Crystal; Symmetry; System; Functional; Remark; Result
orthorhombic tritantalum pentanitride; -; C-for-N substitution (C_N), Wyckoff 4c, CN = 4 (Ta), d_avg = 2.14 Å; r²SCAN; -; "shortest C–N bond length, q = +5 1.35 angstrom; magnitude of the C displacement from its lattice site for defect charge +5 2.21 angstrom"
GaAl7N8; Cm; C on N's site, an ordered alloy, on the 2a site with 3 Al + 1 Ga neighbours at a mean 1.91 Å; DD-RSH-CAM; this charge state isn't settled; "shortest C–N bond length, q = +5 1.17 angstrom; magnitude of the C displacement from its lattice site for defect charge +5 1.97 angstrom; shortest C–N bond length, q = +4 1.17 angstrom; magnitude of the C displacement from its lattice site for defect charge +4 2.19 angstrom; shortest C–Al bond length, q = +1 1.97 angstrom; magnitude of the C displacement from its lattice site for defect charge +1 0.08 angstrom"
β-trisilicon tetranitride; P6_3/m; C-for-Si substitution (C_Si); r²SCAN; -; "shortest C–N bond length, q = +1 1.51 angstrom; magnitude of the C displacement from its lattice site for defect charge +1 0.10 angstrom; shortest C–N bond length, q = 0 1.52 angstrom; magnitude of the C displacement from its lattice site for defect charge 0 0.03 angstrom; shortest C–N bond length, q = -1 1.44 angstrom; magnitude of the C displacement from its lattice site for defect charge -1 0.50 angstrom"